Calculated properties

Calculations on Sn substituting for Mo in MoN (space group P3m1) (1 in 18) with r2SCAN yield a density of states within about 0.4 eV of the Fermi energy of 0.537 states/eV per atom.